We ran B3LYP-D4/C-PCM on the aqueous cleavage of the Si-Si bond of SiH(OSiH3)(SiH3)-SiH3 (a cluster model of silicon's native oxide) by HF with H3O⁺ (3 further explicit waters, etchant at 1 mol/L, its parts already together, direct path with no adduct) (remark: this method missed its lab check) and found that its Gibbs energy change at 25 °C on going from the structure at the foot of the ωB97M-V barrier to the one at its top is 148.2 kJ mol⁻¹.
When the aqueous cleavage of the Si-N bond of Si(NH2)3-NH2 (a cluster model of silicon nitride) by HF with H3PO4 (3 further explicit waters, etchant at 1 mol/L, its parts already together, associative path) is calculated with B3LYP-D4/C-PCM (remark: this method missed its lab check; another of the molecules may react from a side branch more easily; ωB97M-V's Si-N barriers are far below those from measured etch rates), the Gibbs energy change at 25 °C on going from the structure at the foot of the ωB97M-V barrier to the one at its top is 38.1 kJ mol⁻¹.
When the aqueous cleavage of the Ta-O bond of TaO(OH)2-OTaO(OH)2 (a cluster model of Ta2O5) by acetic acid (3 further explicit waters, etchant at 1 mol/L, a path on which the metal first binds the new group) is calculated with B3LYP-D4/C-PCM (remark: this method missed its lab check; the metal has fewer neighbors than in many solids, so may react far more easily than its film; the metal may hold too few waters; ωB97M-V's barriers on metals are below measured ones; forms with a further bridge, which can be much lower, were left out), the Gibbs energy change at 25 °C on going from the structure at the foot of the ωB97M-V barrier to the one at its top is 46.6 kJ mol⁻¹.
When aqueous-phase scission of the silicon–germanium bond in Si(OH)2F-GeH3 (a molecular model for SiGe) by the F⁻ ion (3 further explicit waters, etchant at 1 mol/L, associative path) is calculated with B3LYP-D4/C-PCM (remark: this method missed its lab check; ωB97M-V's barriers for Ge and SiGe are far above those from measured etch rates), the Gibbs energy change at 25 °C on going from the structure at the foot of the ωB97M-V barrier to the one at its top is 54.3 kJ mol⁻¹.
We ran B3LYP-D4/C-PCM on the Hf-N bond-breaking reaction in wet etching of an oxidized hafnium nitride surface (modeled as the cluster Hf(OH)3-NHHf(OH)3) by aqueous OH⁻ (3 further explicit waters, etchant at 1 mol/L, hydrolysis) (remark: this method missed its lab check; the metal has fewer neighbors than in many solids, so may react far more easily than its film; the metal may hold too few waters; ωB97M-V's barriers on metals are below measured ones; forms with a further bridge, which can be much lower, were left out) and found that its Gibbs energy change at 25 °C on going from the structure at the foot of the ωB97M-V barrier to the one at its top is 49.2 kJ mol⁻¹.
When aqueous-phase scission of the aluminum–nitrogen bond in Al(OH)2(H2O)-NH2 (a molecular model for AlN) by HBr (3 further explicit waters, etchant at 1 mol/L, its parts already together, a path on which the metal first binds the new group) is calculated with B3LYP-D4/C-PCM (remark: this method missed its lab check; the metal has fewer neighbors than in many solids, so may react far more easily than its film; the metal may hold too few waters; ωB97M-V's barriers on metals are below measured ones), the Gibbs energy change at 25 °C on going from the structure at the foot of the ωB97M-V barrier to the one at its top is 57.0 kJ mol⁻¹.
We ran B3LYP-D4/C-PCM on the aqueous oxidation of the Ge-Ge bond of Ge(GeH3)3-GeH3 (a cluster model of germanium) by H2O2 with HCl (3 further explicit waters, etchant at 1 mol/L, its parts already together, one-step oxidation) (remark: this method missed its lab check; ωB97M-V's barriers for Ge and SiGe are far above those from measured etch rates) and found that its Gibbs energy change at 25 °C on going from the structure at the foot of the ωB97M-V barrier to the one at its top is 120.2 kJ mol⁻¹.
When the H2O2/NH3(aq) oxidation of SiF3-H (Si-H bond) (3 further explicit waters, etchant at 1 mol/L, its parts already together, multistep oxidation) is calculated with B3LYP-D4/C-PCM (remark: this method missed its lab check), the Gibbs energy change at 25 °C on going from the structure at the foot of the ωB97M-V barrier to the one at its top is 74.0 kJ mol⁻¹.
When the aqueous cleavage of the Si-O bond of Si(CH=CH2)(CH3)2-OSiH3 (a cluster model of a silylated oxide or low-k film) by HF (3 further explicit waters, etchant at 1 mol/L, associative path) is calculated with B3LYP-D4/C-PCM (remark: this method missed its lab check), the Gibbs energy change at 25 °C on going from the structure at the foot of the ωB97M-V barrier to the one at its top is 112.0 kJ mol⁻¹.
When breaking of the Ge-O bond of Ge(OH)3-OH in water by H2O2, whose O-O bond survives (3 further explicit waters, etchant at 1 mol/L, associative path) is calculated with B3LYP-D4/C-PCM (remark: this method missed its lab check), the Gibbs energy change at 25 °C on going from the structure at the foot of the ωB97M-V barrier to the one at its top is 46.6 kJ mol⁻¹.
We ran B3LYP-D4/C-PCM on neutral hydrolysis of the Si–O bond in the Al silicate model cluster SiF3-OAl(OH)2(H2O) in water (3 further explicit waters, in pure water, associative path) (remark: this method missed its lab check; the metal has fewer neighbors than in many solids, so may react far more easily than its film; the metal may hold too few waters; forms with a further bridge, which can be much lower, were left out) and found that its Gibbs energy change at 25 °C on going from the structure at the foot of the ωB97M-V barrier to the one at its top is 47.8 kJ mol⁻¹.
When OH⁻-induced splitting of Si(OH)2F-GeH3 (SiGe model cluster) at its Si–Ge bond under aqueous conditions (3 further explicit waters, etchant at 1 mol/L, associative path) is calculated with B3LYP-D4/C-PCM (remark: this method missed its lab check; ωB97M-V's barriers for Ge and SiGe are far above those from measured etch rates), the Gibbs energy change at 25 °C on going from the structure at the foot of the ωB97M-V barrier to the one at its top is 56.2 kJ mol⁻¹.
When aqueous OH⁻ attack on the Si-H bond of SiH2(SiH3)-H, a cluster model of silicon, in the presence of N(CH3)4⁺ (3 further explicit waters, etchant at 1 mol/L, its parts already together, associative path) is calculated with B3LYP-D4/C-PCM (remark: this method missed its lab check), the Gibbs energy change at 25 °C on going from the structure at the foot of the ωB97M-V barrier to the one at its top is 79.1 kJ mol⁻¹.
We ran B3LYP-D4/C-PCM on neutral In–O bond hydrolysis in In(OH)2(H2O)–OIn(OH)2(H2O) (In2O3 cluster model) in water (3 further explicit waters, in pure water, hydrolysis) (remark: this method missed its lab check; the metal has fewer neighbors than in many solids, so may react far more easily than its film; the metal may hold too few waters; ωB97M-V's barriers on metals are below measured ones; forms with a further bridge, which can be much lower, were left out) and found that its Gibbs energy change at 25 °C on going from the structure at the foot of the ωB97M-V barrier to the one at its top is 27.5 kJ mol⁻¹.
When the aqueous cleavage of the Ge-Si bond of GeH2(OH)-SiH3 (a cluster model of SiGe) by water (helped by NH3) (3 further explicit waters, etchant at 1 mol/L, direct path with no adduct) is calculated with B3LYP-D4/C-PCM (remark: this method missed its lab check; ωB97M-V's barriers for Ge and SiGe are far above those from measured etch rates), the Gibbs energy change at 25 °C on going from the structure at the foot of the ωB97M-V barrier to the one at its top is 136.3 kJ mol⁻¹.
We ran B3LYP-D4/C-PCM on Si–O bond breaking by HF2⁻ in aqueous solution for Si(CH2CH2CF3)(OH)2–OSiH3, a cluster model of a low-k dielectric film or silane monolayer (3 further explicit waters, etchant at 1 mol/L, associative path) (remark: this method missed its lab check) and found that its Gibbs energy change at 25 °C on going from the structure at the foot of the ωB97M-V barrier to the one at its top is 65.8 kJ mol⁻¹.
When the aqueous cleavage of the Si-Ge bond of Si(GeH3)3-GeH3 (a cluster model of SiGe) by water (helped by H3PO4) (3 further explicit waters, etchant at 1 mol/L, direct path with no adduct) is calculated with B3LYP-D4/C-PCM (remark: this method missed its lab check; rough, as its top isn't a saddle; ωB97M-V's barriers for Ge and SiGe are far above those from measured etch rates), the Gibbs energy change at 25 °C on going from the structure at the foot of the ωB97M-V barrier to the one at its top is 153.5 kJ mol⁻¹.
When the aqueous oxidation of the Si-H bond of Si(OSiH3)2(SiH3)-H (a cluster model of silicon's native oxide) by H2O2 with F⁻ (3 further explicit waters, etchant at 1 mol/L, its parts already together, multistep oxidation) is calculated with B3LYP-D4/C-PCM (remark: this method missed its lab check), the Gibbs energy change at 25 °C on going from the structure at the foot of the ωB97M-V barrier to the one at its top is 84.1 kJ mol⁻¹.
We ran B3LYP-D4/C-PCM on the reaction of H3PO4 with Ge(OH)3–OSiH3 (model compound for oxidized SiGe) that cleaves the Ge–O linkage in aqueous solution (no further explicit waters, etchant at 1 mol/L, associative path) (remark: this method missed its lab check) and found that its Gibbs energy change at 25 °C on going from the structure at the foot of the ωB97M-V barrier to the one at its top is 42.2 kJ mol⁻¹.
When the aqueous cleavage of the Si-C bond of SiF3-C≡CH (a cluster model of a low-k film, as made or after a plasma) by water (3 further explicit waters, in pure water, associative path) is calculated with B3LYP-D4/C-PCM (remark: this method missed its lab check), the Gibbs energy change at 25 °C on going from the structure at the foot of the ωB97M-V barrier to the one at its top is 86.2 kJ mol⁻¹.
We ran B3LYP-D4/C-PCM on Sn-O bond scission in Sn(OH)3-OSi(OH)3 (Sn silicate cluster model) by aqueous HF in the presence of H3O⁺ (3 further explicit waters, etchant at 1 mol/L, its parts already together, a path on which the metal first binds the new group) (remark: this method missed its lab check; the metal has fewer neighbors than in many solids, so may react far more easily than its film; the metal may hold too few waters; ωB97M-V's barriers on metals are below measured ones; forms with a further bridge, which can be much lower, were left out) and found that its Gibbs energy change at 25 °C on going from the structure at the foot of the ωB97M-V barrier to the one at its top is 66.3 kJ mol⁻¹.
We ran B3LYP-D4/C-PCM on the aqueous cleavage of the Si-N bond of Si(NHSiH3)(OH)2-NHSiH3 (a cluster model of silicon nitride) by H2PO4⁻ (3 further explicit waters, etchant at 1 mol/L, associative path) (remark: this method missed its lab check; ωB97M-V's Si-N barriers are far below those from measured etch rates) and found that its Gibbs energy change at 25 °C on going from the structure at the foot of the ωB97M-V barrier to the one at its top is 57.1 kJ mol⁻¹.
When the wet-chemical oxidation of the Ge-Ge bond in a GeH2(GeH3)-GeH3 cluster representing germanium by aqueous HO2⁻ (1 further explicit water, etchant at 1 mol/L, one-step oxidation) is calculated with B3LYP-D4/C-PCM (remark: this method missed its lab check; with so few waters the barrier may be far off; ωB97M-V's barriers for Ge and SiGe are far above those from measured etch rates), the Gibbs energy change at 25 °C on going from the structure at the foot of the ωB97M-V barrier to the one at its top is 103.2 kJ mol⁻¹.
When HF2⁻-induced splitting of Si(OSiH3)F2-OSiH3 (SiO2 model cluster) at its Si–O bond under aqueous conditions (1 further explicit water, etchant at 1 mol/L, associative path) is calculated with B3LYP-D4/C-PCM (remark: this method missed its lab check; with so few waters the barrier may be far off), the Gibbs energy change at 25 °C on going from the structure at the foot of the ωB97M-V barrier to the one at its top is 48.1 kJ mol⁻¹.
When Si-O bond cleavage in Si(OSiH3)2F-OSiH3 by H2O(aq) aided by AcOH, with Si(OSiH3)2F-OSiH3 as a model cluster for SiO2 (3 further explicit waters, etchant at 1 mol/L, associative path) is calculated with B3LYP-D4/C-PCM (remark: this method missed its lab check), the Gibbs energy change at 25 °C on going from the structure at the foot of the ωB97M-V barrier to the one at its top is 69.3 kJ mol⁻¹.
When the splitting of Ge(OH)3-SiH3 (model cluster for SiGe) at its Ge–Si bond by the HF2⁻ anion together with the NH4⁺ cation in aqueous medium (3 further explicit waters, etchant at 1 mol/L, its parts already together, associative path) is calculated with B3LYP-D4/C-PCM (remark: this method missed its lab check; ωB97M-V's barriers for Ge and SiGe are far above those from measured etch rates), the Gibbs energy change at 25 °C on going from the structure at the foot of the ωB97M-V barrier to the one at its top is 176.6 kJ mol⁻¹.
When aqueous-phase scission of the molybdenum–oxygen bond in MoO2(OH)-OMoO2OH (a molecular model for MoO3) by the F⁻ ion (3 further explicit waters, etchant at 1 mol/L, a path on which the metal first binds the new group) is calculated with B3LYP-D4/C-PCM (remark: this method missed its lab check; the metal has fewer neighbors than in many solids, so may react far more easily than its film; the metal may hold too few waters; ωB97M-V's barriers on metals are below measured ones; forms with a further bridge, which can be much lower, were left out), the Gibbs energy change at 25 °C on going from the structure at the foot of the ωB97M-V barrier to the one at its top is 25.4 kJ mol⁻¹.
When aqueous Si-O scission with the HF/H3O⁺ pair as the etchant (Si(GeH3)3-OH cluster for SiGe) (3 further explicit waters, etchant at 1 mol/L, its parts already together, associative path) is calculated with B3LYP-D4/C-PCM (remark: this method missed its lab check; rough, as its top isn't a saddle), the Gibbs energy change at 25 °C on going from the structure at the foot of the ωB97M-V barrier to the one at its top is 53.9 kJ mol⁻¹.
When the aqueous cleavage of the Zr-O bond of Zr(OSiH3)2(OH)-OSiH3 (a cluster model of a silicate of Zr) by acid hydrolysis with H3O⁺ (3 further explicit waters, etchant at 1 mol/L, hydrolysis) is calculated with B3LYP-D4/C-PCM (remark: this method missed its lab check; the metal has fewer neighbors than in many solids, so may react far more easily than its film; the metal may hold too few waters; ωB97M-V's barriers on metals are below measured ones; forms with a further bridge, which can be much lower, were left out), the Gibbs energy change at 25 °C on going from the structure at the foot of the ωB97M-V barrier to the one at its top is 59.3 kJ mol⁻¹.
When the aqueous cleavage of the Si-O bond of Si(OH)3-OC(O)CH3 (a cluster model of deposited SiO2) by HF with H3O⁺ (3 further explicit waters, etchant at 1 mol/L, its parts already together, associative path) is calculated with B3LYP-D4/C-PCM (remark: this method missed its lab check), the Gibbs energy change at 25 °C on going from the structure at the foot of the ωB97M-V barrier to the one at its top is 48.3 kJ mol⁻¹.
We ran B3LYP-D4/C-PCM on Ge–Ge oxidation by Br2(aq) in the GeH2(GeH3)-GeH3 cluster model of Ge (3 further explicit waters, etchant at 1 mol/L, one-step oxidation) (remark: this method missed its lab check; ωB97M-V's barriers for Ge and SiGe are far above those from measured etch rates) and found that its Gibbs energy change at 25 °C on going from the structure at the foot of the ωB97M-V barrier to the one at its top is 73.9 kJ mol⁻¹.
We ran B3LYP-D4/C-PCM on the aqueous-phase HF attack that cleaves the Zr–O bond of the Zr-silicate model cluster Zr(OSiH3)2(OH)-OSiH3 (3 further explicit waters, etchant at 1 mol/L, a path on which the metal first binds the new group) (remark: this method missed its lab check; the metal has fewer neighbors than in many solids, so may react far more easily than its film; the metal may hold too few waters; ωB97M-V's barriers on metals are below measured ones; forms with a further bridge, which can be much lower, were left out) and found that its Gibbs energy change at 25 °C on going from the structure at the foot of the ωB97M-V barrier to the one at its top is 54.8 kJ mol⁻¹.